Simulation summary

LaIr₂Ga₂ in P4/nmm, tetragonal
functional: r²SCAN
nearest neighbours (Ir–Ga): 2.50 Å
nearest neighbours (La–Ir): 3.26 Å

ZnPdRh₂O₆ in Cmmm, orthorhombic
functional: r²SCAN
nearest neighbours (Pd–O): 1.94 Å
nearest neighbours (Rh–O): 1.97 Å
nearest neighbours (Zn–O): 2.14 Å

La₂GeSi₃ in Imm2, orthorhombic
functional: r²SCAN
nearest neighbours (Si–Si): 2.33 Å
nearest neighbours (Ge–Si): 2.40 Å
nearest neighbours (La–Si): 3.15 Å

Ca₂PdGa₂ in C2/m, monoclinic
functional: r²SCAN
nearest neighbours (Ga–Ga): 2.54 Å
nearest neighbours (Pd–Ga): 2.56 Å
nearest neighbours (Ca–Pd): 3.07 Å
nearest neighbours (Ca–Ga): 3.09 Å

SrLa₃Co₈P₈ in P4/mmm, tetragonal
functional: r²SCAN
nearest neighbours (Co–P): 2.20 Å
nearest neighbours (La–P): 3.14 Å
nearest neighbours (Sr–P): 3.20 Å

NpIrSn in Amm2, orthorhombic
functional: r²SCAN
nearest neighbours (Ir–Sn): 2.76 Å
nearest neighbours (Np–Ir): 2.91 Å

AgTcCl₄ in P1̄, triclinic
functional: r²SCAN+rVV10
nearest neighbours (Tc–Tc): 2.18 Å
nearest neighbours (Tc–Cl): 2.30 Å
nearest neighbours (Ag–Cl): 2.62 Å

Y₂Co₂Si in C2/c, monoclinic
functional: r²SCAN
nearest neighbours (Co–Co): 2.34 Å
nearest neighbours (Co–Si): 2.44 Å
nearest neighbours (Y–Co): 2.83 Å